First-principles data

Compound & Space group & System & Method & Remark & Result & experimental value \\
\hline
Cu$_5$AgPt$_4$ & Pmmm, #47 & - & optB88-vdW & - & density of states within about 0.4 eV of the Fermi level 0.815 states/eV per atom & - \\
LuRb$_3$Br$_4$Cl$_2$ & P$\bar{1}$, #2 & - & DFT-r2SCAN & - & volume 38 Å³/atom & - \\
TlAgS$_2$ & P$\bar{4}$m2, #115 & - & DFT-r2SCAN & - & lowest optical phonon at the zone centre (negative if imaginary) 31.40 cm⁻¹ & - \\
Ni$_5$SiAs & P4/mmm, #123 & - & DFT-HSE06 & - & energy of formation -0.4 eV/atom & - \\
AlFeLa$_2$O$_6$ & I4/m, #87 & biaxially strained by -1.5% in the (001) plane & SevenNet-0 (machine-learned potential) & not the ground state & lowest optical phonon at the zone centre (negative if imaginary) -84.38 cm⁻¹ & - \\
2H-MoTe$_2$ & P6$_3$/mmc, #194 & -1.5% uniaxial strain parallel to [1$\bar{1}$00] & PBEsol+DMFT & - & calculated band gap 0.8 eV & unstrained MoTe2 (2H, P63/mmc): band gap = 1.0 eV (bulk, indirect) \\
Ru$_2$HfSb$_2$ & I4/mmm, #139 & - & PBEsol+DMFT & - & largest lasting moment of a d shell in the paramagnet 0.048 μB; largest instantaneous moment of a d shell 1.411 μB; mass enhancement of the quasiparticles 1.082 & - \\
W & Pm-3n & -0.75% biaxial strain in the (001) plane & GFN1-xTB (tight binding) & - & energy relative to the unstrained cell 4.388 meV/atom; mean in-plane stress, positive in tension -5.581 GPa & - \\
SrSiO$_3$ & P2$_1$2$_1$2$_1$, #19 & - & SevenNet-0+D3(BJ) (machine-learned potential) & - & lowest optical phonon at the zone centre (negative if imaginary) 48.08 cm⁻¹ & - \\
PtRhHf & Imm2, #44 & lattice parameters set to TaRhPt values & MS-PBEl & - & density of states within about 0.2 eV of the Fermi level 0.787 states/eV per atom; mean Fermi velocity 3.631 10⁵ m/s & - \\
In2AlP2As & I-4m2 & -0.8% biaxial strain in the (001) plane & DFT-r2SCAN & - & lattice constant a 4.080 Å; lattice constant c 17.63 Å; density 4.453 g/cm³; mean distance to the nearest neighbour 2.484 Å; shortest distance from In to its first shell of neighbours 2.550 Å; longest distance from In to its first shell of neighbours 2.598 Å & - \\
V8Rh & I4/mmm & +1.2% uniaxial strain along [001] & DFT-r2SCAN & - & mean transverse strain -0.395 % & - \\
PdFe$_4$Zr & F$\bar{4}$3m, #216 & - & MACE-MPA-0 (machine-learned potential) & - & volume 14 Å³/atom & - \\
VC & Cmcm, #63 & lattice parameters set to VB values & WC & - & density of states within about 0.2 eV of the Fermi level 0.770 states/eV per atom; mean Fermi velocity 3.675 10⁵ m/s & - \\
Ga$_4$MgSr & P$\bar{6}$m2, #187 & - & PET-OMAD-S (machine-learned potential) & - & shear modulus (Hill average) 22.25 GPa; Young's modulus (Hill average) 57.75 GPa; elastic constant C11 89.37 GPa; elastic constant C12 44.02 GPa; elastic constant C13 33.07 GPa; elastic constant C33 51.56 GPa & - \\
La2MgO2 & I4/mmm & - & DFT-HSE06 & - & energy of formation -2.3 eV/atom & - \\